Calculated properties

Crystal & Space group & Method & Absorption threshold for vertical transitions at α = 1 μm⁻¹ [eV] & Calculated absorption edge offset above E$_g$ [eV] & Absorption threshold for vertical transitions at α = 10 μm⁻¹ [eV] & Direct-transition absorption coefficient α(589 nm) [per μm] & Theoretical maximum power conversion efficiency of a 0.5 μm thick solar cell from direct absorption [%] \\
\hline
BaH$_4$KLi & Cmcm, #63 & r²SCAN shifted to the HSE06 gap & 4.43 & 0.52 & 4.76 & 0.00 & 0.0 \\